Computed values

- CuAu-type GaInAs₂, gallium antisite on the arsenic site, ordered model with indium and gallium on alternate (001) planes (actual alloy mostly disordered), defect charge 0: DFT (r2SCAN) Bader charge on a single As atom at 4.6 Å from the defect centre -0.69 e
- a-Al₂O₃/a-InGaZn₄O₇ stack, Al atom (bonded to 4 O at 1.70 to 1.79 Å; 5.5 Å into the amorphous Al2O3 from the interface) in a stack: PBEsol ΔSCF on HSE06 geometries (remark: atoms' shifts narrowly missed their lab check; one small model of the interface; the frozen core made Al's shifts 12% off in test molecules) Al 2p core-level shift with respect to the mean binding energy in the a-Al₂O₃ interior -0.36 eV, initial-state ΔBE(Al 2p) vs. mean line in the a-Al₂O₃ interior -0.38 eV, core-hole screening contribution to the Al 2p shift with respect to the average line in the interior of the amorphous Al₂O₃ 0.02 eV